Computed values

GaAlBP₃ (P3m1, #156), neutral P-site vacancy (site 1 of 6), relative to the pure elements, supercell of 48 atoms; r2SCAN; energy of formation 3.57 eV
Li2NbO3 (C2/m); SevenNet-0 (machine-learned potential) (remark: without LO-TO splitting); ω_max(Γ) 630 1/cm
Ta₂Ge (tantalum germanide) (I4/mcm, #140), (101) facet, thickness t = 10.0 Å; HISS; work function 4.04 eV
Ca₄FeNi₂C₅ (calcium iron nickel carbide) (C2/m, #12); LDA (remark: not the ground state); electronic density of states near the Fermi level (within about 0.4 eV) 0.459 states/eV per atom; spin polarization near the Fermi level -50.09 %; maximum atom-resolved spin moment 1.923 μ_B